Computed values

[DFT-r2SCAN] tetragonal Fe2Ni9Ir (space group P4/mmm, tetragonal): E_form = -0.07 eV per atom
[DFT-r2SCAN] tetragonal CaAg2Sn2 (space group I4/mmm, tetragonal): volume-normalized absorption cross section of a small nanosphere in water (400–700 nm) = 16 μm²/μm³, volume-normalized absorption cross section of a small nanosphere in water (700–1350 nm) = 11 μm²/μm³
[DFT-HSE06] monoclinic Ag2FeSiS4 (space group Pc, monoclinic): calculated smallest direct gap = 2.90 eV
[r²SCAN shifted to the HSE06 gap + spin-orbit coupling] rhombohedral Fr2NaAlF6 (space group R-3m, rhombohedral): long-wavelength refractive index = 1.52, high-frequency dielectric constant ε_∞ = 2.32, refractive index at a wavelength of 589 nm = 1.53, birefringence Δn at long wavelengths = 0.001, birefringence Δn at 589 nm = 0.001, Abbe number = 87